Q: What does DFT (PBEsol) give for the (001) face of bismuth orthophosphate in Cmcm (thickness t = 10.8 Å)?
A: The surface energy is 0.38 J/m².